First-principles data

Compound & Symmetry & Case & Method & Remark & Result \\
\hline
Sr$_{3}$Li$_{4}$Si$_{2}$N$_{6}$ & C2/m & - & PBE0 & - & theoretical VBM–CBM gap 3.85 eV \\
Au$_{2}$Ir$_{2}$Cr$_{3}$ & I4/mmm & - & GGA-PBEsol & - & rigidity modulus 94 GPa; modulus of elasticity 245 GPa \\
Ti$_{15}$NiMg$_{16}$O$_{48}$ & R3 & - & GW (G0W0@r2SCAN) & - & theoretical VBM–CBM gap 3.07 eV \\
ZrPbO$_{4}$ & P2$_{1}$ & - & r²SCAN & - & net magnetization 0.00 Bohr magnetons per atom \\
Lu2(CN2)3 & P6/mmm & - & r²SCAN & - & mass per unit volume 4.24 g/cm³; energy relative to competing phases 30 meV atom⁻¹; cohesive energy per atom 6.36 eV per atom \\
Na$_{3}$SeF & Pm$\bar{3}$m & (110) surface & r²SCAN & - & E$_{surf}$ 0.43 J/m2 \\
ScPt2Zn & Fm-3m & (211) surface & r²SCAN & - & work function Φ 4.02 eV \\
Pb$_{2}$YGe & Cmcm & (010) surface & r²SCAN & - & work function Φ 4.05 eV \\
Zn$_{2}$SiSe$_{4}$ & I$\bar{4}$ & - & r2SCAN+rVV10 & - & B$_{0}$ 50 GPa \\
majindeite (Mo$_{3}$Mg$_{2}$O$_{8}$) & - & (10$\bar{1}$3) surface & r²SCAN & may be polar & E$_{surf}$ 1.46 J/m2 \\
PaFeRu2 & I4/mmm & - & r²SCAN & - & B$_{0}$ 177 GPa \\
Ti$_{4}$SiN$_{2}$ & Cmcm & (130) surface & r²SCAN & - & hydrogen adsorption energy calculated with the r²SCAN functional -1.35 eV \\